Crystal & Symmetry & System & Theory & Result \\
\hline
BiSbSeTe2 & - & two-dimensional crystal & DFT-r2SCAN & lattice parameter a 4.263 Å; average nearest-neighbour interatomic distance 3.020 Å; thickness between the outermost atoms 7.152 Å \\
Mn2CoNi & Pmmm & at a pressure of 8 GPa & rVV10 & density of states within about 0.4 eV of the Fermi energy 1.283 states/eV per atom; spin polarization near the Fermi level 0.34 %; maximum spin magnetic moment on a single atom 2.088 μ_B \\